crystal	symmetry	system	method	result
AuCd-type PtNb	-	-	GGA-PBEsol	density of states within about 0.2 eV of the Fermi energy 0.838 states/eV per atom; mean Fermi velocity ⟨vF⟩ 4.210 10⁵ m/s; direction-averaged ωp 5.753 eV; bulk resistivity × MFP, directional mean 8.610 10⁻¹⁶ Ω m²
InCuSc	#216	lattice fixed to that of ScZnIn	GGA-PBEsol	density of states within about 0.2 eV of the Fermi energy 1.188 states/eV per atom; mean Fermi velocity ⟨vF⟩ 2.693 10⁵ m/s; direction-averaged ωp 3.709 eV; bulk resistivity × MFP, directional mean 12.80 10⁻¹⁶ Ω m²
ZrNi6Al	P4/mmm	at 8 GPa	AM05	density of states within about 0.2 eV of the Fermi energy 0.710 states/eV per atom
Pd5CdAs	#123	-	optB86b-vdW	density of states within about 0.2 eV of the Fermi energy 0.368 states/eV per atom